Simulation summary

Si, Zr in an interstitial position, charge +1, spin 3/2, about Td symmetry, nucleus: Si with 4 Si at 2.32 to 2.35 Å, 4.84 Å from the atom with the most spin, mean of 4 alike / r²SCAN on HSE06 geometries / net unpaired spin inside the atomic Voronoi polyhedron: 0.015 electrons
4H-SiC in P63mc, interstitial Co, 4H polytype, charge +1, spin 1, about C3v symmetry, nucleus: Si with 4 C at 1.87 to 1.88 Å, 3.96 Å from the atom with the most spin, mean of 3 alike / r²SCAN on HSE06 geometries / net unpaired spin inside the atomic Voronoi polyhedron: 0.018 electrons
monoclinic HfO2, complex formed by F replacing O and N replacing O, charge -1, spin 1/2, on the O site with 4 Hf at a mean 2.20 Å and the O site with 3 Hf at a mean 2.08 Å, about C1 symmetry, nucleus: Hf with 7 O at 2.04 to 2.24 Å, 3.53 Å from the atom with the most spin / HSE06 hybrid DFT / net unpaired spin inside the atomic Voronoi polyhedron: 0.011 electrons / d-orbital spin population in the atom's PAW sphere: 0.010 electrons